DFT results

Q: What does r2SCAN ΔSCF on r2SCAN+rVV10 geometries give for a C atom (bonded to O and 2 C) of intact adsorbed acetone on bare TiO₂ anatase (101) surface (areal coverage of 0.86 per square nanometer) (remark: not checked against measurements)?
A: The initial-state part of the C 1s shift (relative to C bonded to O and 2 C in gaseous acetone) is 1.95 eV.

Q: What does r2SCAN ΔSCF on r2SCAN+rVV10 geometries give for a C atom (bonded to 3 H and F) of intact adsorbed CH3F on hydroxylated monoclinic HfO₂ (1̄11) facet with 2.3 terminal OH and 2.3 μ-OH groups per nm² (areal coverage of 0.76 per square nanometer) (remark: not checked against measurements)?
A: The initial-state part of the C 1s shift (relative to C bonded to 3 H and F in gaseous CH3F) is 0.45 eV.